DFT results

According to GGA-PBEsol, Te-doped polar orthorhombic ZrO<sub>2</sub> (Pca2₁) with Te on 3.12% of cation sites (zero stress, single Zr<sub>31</sub>TeO<sub>64</sub> SQS cell, homogeneous polarization switching with polar and spacer layers interchanged) (remark: the same calculation in r2SCAN+rVV10 missed its lab check; another path to the same state is lower; real films switch at far lower fields) has an ideal coercive field from the steepest point of the switching energy profile, forward of 16.4 MV/cm and an intrinsic E<sub>c</sub> from the steepest slope of the path (backward) of 16.4 MV/cm.

At the HSE level, Cl<sub>C</sub> in carbon [#227] (charge +1, spin 1, about C2v symmetry, nucleus: C with 4 C at 1.52 to 1.55 Å, 2.26 Å from the atom with the most spin, mean of 2 alike) shows a principal ¹³C hyperfine coupling constant of smallest magnitude of 12.7 MHz, a ¹³C hyperfine tensor eigenvalue with the second-largest absolute value of 13.0 MHz, a largest-magnitude principal value of the ¹³C hyperfine tensor of 16.6 MHz and a core polarisation term of the ¹³C isotropic HFCC of -0.63 MHz.

According to RPBE on r²SCAN geometries, Co<sub>N</sub> in vanadium nitride [#187] (chemical potentials bounded by the elemental phases or spontaneous vacancy formation, competing compounds not considered) (remark: not checked against measurements) has a dissolution energy of Co from bulk Co (V-rich) of 4.71 eV and a dissolution energy of Co from bulk Co (N-rich) of 6.66 eV.

At the rev-vdW-DF2 level, Ta(NH)I<sub>2</sub> on N-terminated ε-TaN(10-11) shows a sum of net atomic Bader charges over the adsorbate of -0.58 e, an adsorbate-induced work function change, one adsorbate per 1.12 nm² of 0.00 eV and a highest adsorbate normal-mode frequency (harmonic approximation) of 3305 1/cm.

At the r²SCAN-D4//ωB97X-D3(BJ) level, the vapor-phase elimination of atomic Cl from VCl<sub>2</sub> to give VCl (remark: not checked against measurements) shows a BDE at 0 K of 4.75 eV.

According to r²SCAN, Tc<sub>i</sub> in diamond cubic silicon [#227] (ground-state structure at each charge state q) has a minimum principal component of the elastic dipole tensor for q = 0 (positive = expansive) of -0.2 eV, a median of the three elastic dipole tensor eigenvalues for the defect with charge 0 (positive when the crystal tends to expand) of 0.8 eV and a P<sub>1</sub> in the 0 charge state (elastic dipole principal values ordered P<sub>1</sub> ≥ P<sub>2</sub> ≥ P<sub>3</sub>, positive for dilatation of the crystal) of 0.8 eV.

At the ωB97X-D3(BJ) level, gaseous Ir(NMe2)⁻ (doublet, anion of: (dimethylamido)iridium) shows a zero-point energy E<sub>ZP</sub> of 2.185 eV.

At the r²SCAN + T-matrix and Boltzmann transport level, O<sub>i</sub> in wurtzite gallium nitride [#186] (uncharged defects at 1E20/cm3, 300 K, relaxation-time approx.) (remark: this method missed its lab check; rough, as an atom is too loosely held to be harmonic) shows an upper cutoff frequency for 50% of the cumulative phonon thermal conductivity of 3.6 THz and a phonon mean free path at 50% cumulative thermal conductivity of 140 nm.

According to transition-state theory on HSE06-D3(BJ)//r²SCAN+rVV10, the reaction O-H* + Ge2H6 → O-GeH2(GeH3)* + H2 on a-Si<sub>2</sub>N<sub>2</sub>O (NH<sub>2</sub>: 1.7 nm⁻², OH: 3.4 nm⁻², NH: 3.4 nm⁻²) (1.18 nm² slab cell, gas phase at 10 Pa) (remark: r2SCAN+rVV10 missed its lab check on sticking probabilities; its edge-sharing tetrahedra may be unusually reactive; one patch of a glass that a learned potential made; the slab has a lower form; with estimated vibrations) has an Arrhenius parameter E<sub>a</sub> for the rate constant from the adsorbed state at 250 °C of 1.76 eV, a log10 of the first-order rate constant for reaction of the adsorbed species, in s⁻¹, at 250 °C of -5.8, a log10 of the reverse rate constant in s⁻¹ at 250 °C of -2.3 and a log10 γ (γ = reaction probability per collision) at 250 °C of -17.0.

At the rev-vdW-DF2 level, Ru(CH3C(O)CC(CH3)O)(acac) adsorbed on Ru/Si-terminated CsCl-type RuSi(110) (acac: acetylacetonate) shows a closest Ru(ads)–Si(surf) contact of 2.37 Å, a shortest Ru-Ru bond length at the adsorbate/surface interface of 2.88 Å, a closest C(ads)–Ru(surf) contact of 2.15 Å, a closest O(ads)–Si(surf) contact of 1.75 Å, a longest intra-adsorbate C-C bond length of 1.51 Å and a longest Ru-O bond length in the adsorbate of 2.11 Å.

According to HSE06 (relaxed in HSE06), F_O in amorphous In-Ga oxide (In:Ga = 1:1) (O site originally coordinated by two Ga (1.84, 1.85 Å) and one In (2.18 Å), Fermi level at the CBM, referenced to ½F<sub>2</sub> and ½O<sub>2</sub>) (remark: a learned potential made the glass; not checked against measurements; one site in one model) has a ΔE<sub>f</sub> (charge +1) of -0.22 eV and a ΔE<sub>f</sub> (charge -1) of 1.51 eV.

At the LAK on r²SCAN geometries level, an O atom (bonded to 3 In and 1 Zn at 1.98 to 2.31 Å) in amorphous indium zinc oxide with an atomic In:Zn ratio of 1:3 (pristine, quenched model 2) (remark: such values missed their lab check; a learned potential made the glass; the sign means little, as η is near 1) shows a C_Q(¹⁷O) of 1.55 MHz.

At the LAK on r²SCAN geometries level, an O atom (bonded to 3 Ga at 1.84 to 1.96 Å) in amorphous form of InGaZnO<sub>4</sub> (pristine, quenched model 7) (remark: such values missed their lab check; a learned potential made the glass) shows a C_Q(¹⁷O) of 4.53 MHz.

According to rev-vdW-DF2, the reaction Mo(N(CH3)2)3(NH2)* → Mo(N(CH3)2)2(NH2)* + N(CH3)2* on Mo/N-terminated β-Mo2N(001) (remark: this method puts whole depositions too far uphill) has an energy change of the surface reaction, each species adsorbed on its own of -0.12 eV.

According to r²SCAN+rVV10//rev-vdW-DF2, the dissociation of adsorbed HCN into adsorbed CH and N on the Co/Si-terminated CoSi(100) surface (remark: not checked against measurements; the energy of spin polarization is rev-vdW-DF2's; the slab's lower magnetic state isn't used) has an energy change of the surface reaction, each species adsorbed on its own of -0.09 eV.

According to ωB97M-V//r²SCAN+rVV10, the reaction N-H* + HfCp(NMe2)3 → N-Hf(C5H5)(NMe2)2* + HNMe2 (HfCp(NMe2)3 = (cyclopentadienyl)tris(dimethylamido)hafnium) at a full inhibitor layer of 2,2,6,6-tetramethyl-3,5-heptanedione (enol) (bound by Hthd + NH2* → C11H19O2* + NH3; 1.7 per nm²) on a-Si<sub>3</sub>N<sub>4</sub> slab terminated by NH<sub>2</sub> (4.3 nm⁻²) and NH (4.3 nm⁻²) (slab cell with a surface area of 1.16 nm²) (remark: not checked against measurements; from a constrained structure, not a true saddle; its edge-sharing tetrahedra may be unusually reactive; one patch of a glass that a learned potential made; the slab has a lower form) has a transition-state energy referenced to the reactants at infinite separation of 6.35 eV, an energy barrier with respect to the adsorbed state of 7.21 eV and a ΔE<sub>TS</sub>, inhibited minus uninhibited surface, each at its best site of 6.89 eV.

At the r²SCAN+rVV10 level, the reaction SiCl4(g) → SiCl3* + Cl* (dissociative adsorption) at two neighbouring top atoms (bare C and bare C) on otherwise H-covered (000-1) surface of 4H-SiC (lateral cell area of 0.98 nm²) shows a TS distance between the Si and C atoms that become bonded of 3.09 Å, a TS distance between the Cl and C atoms that become bonded of 2.44 Å, a TS bond length of the Si–Cl bond that is cleaved of 2.09 Å and a lower bound on the imaginary vibrational wavenumber of the transition state of 319 1/cm.

According to G0W0@r²SCAN + r²SCAN relaxation energies, As<sub>F</sub> in α-aluminum fluoride [#167] (remark: an unsure finite-size correction; the host's gap may be too narrow; not converged with the cell's size; not checked against measurements) has an ε(+4/+3) − E<sub>v</sub> of 4.85 eV, an ε(+3/+2) − E<sub>v</sub> of 5.18 eV and an ε(+2/+1) − E<sub>v</sub> of 6.18 eV.

At the ωB97M-V//ωB97X-D3(BJ) level, the gas-phase dissociative ionization e⁻ + AlCl(OEt) → Al(OEt) + Cl⁺ + 2 e⁻ (remark: not checked against measurements) shows a thermochemical threshold at 0 K of 15.81 eV.

According to PBE0-D3(BJ) on r²SCAN+rVV10 geometries, one HCl molecule in amorphous Si<sub>46</sub>N<sub>32</sub>C<sub>26</sub>H<sub>28</sub> (SiCN:H, [H] = 21 at.%) (most stable location in one simulation box, center-to-nearest-atom distance in undisturbed glass: 2.26 Å, shortest contact: H···C 1.90 Å) (remark: not checked against measurements; the glass is a bond-switching model; for the intact gas, which may also react with the glass) has a solution energy (relative to the free gas, negative if bound) of -0.06 eV.

According to HSE, hydrogen interstitial defect in a-In-Zn-O, In/Zn = 1/2 (sample #2 (156 atoms), Fermi level at the CBM, relative to ½H<sub>2</sub>) (remark: a learned potential made the glass; not checked against measurements; corrected for the glass's own relaxation) has a site-minimum formation energy, charge +1 of -1.53 eV.

According to B2GP-PLYP-D3(BJ)//ωB97X-D3(BJ), the gas-phase dissociative ionization e⁻ + RhHF2 → RhF2⁺ + H + 2 e⁻ (remark: not checked against measurements) has a thermochemical threshold at 0 K of 12.74 eV.

According to LAK on r²SCAN geometries, an H atom (neighbours Zn at 1.65 Å (which has 3 O), In at 1.88 Å (5 O); nearest O at 2.44 and 2.66 Å) at an O vacancy holding one H (charge 0; as H on metal; the missing O was bonded to 1 In and 3 Zn; nearest metals Zn at 1.9 Å, Zn at 2.0 Å, In at 2.2 Å, Zn at 2.2 Å and Zn at 3.1 Å) in amorphous InGaZnO_x (In/Ga/Zn molar ratio 5/1/6) (remark: not checked against measurements; a learned potential made the glass; it may ionize in a larger cell; this form is never the stable one in HSE06) has a ¹H isotropic hyperfine parameter a of 24.5 MHz, a smallest-magnitude eigenvalue of the ¹H hyperfine matrix of 22.5 MHz, a middle eigenvalue of the ¹H hyperfine matrix (ordered by magnitude) of 23.1 MHz and a strongest principal hyperfine coupling to the hydrogen-1 nucleus of 27.9 MHz.

At the GGA-PBEsol level, antipolar orthorhombic (Pbca) Hf0.5Zr0.5O2 with Er on 6.25% of the cation sites and compensating vacancies on 1.56% of the O sites (stress-free, one quasi-random Hf15Zr15Er2O63 cell) (remark: not checked against measurements) shows a shortest lattice parameter of the pseudocubic cell of 5.022 Å, an intermediate pseudocubic lattice constant of 5.085 Å and a length of the longest pseudocubic cell edge of 5.244 Å.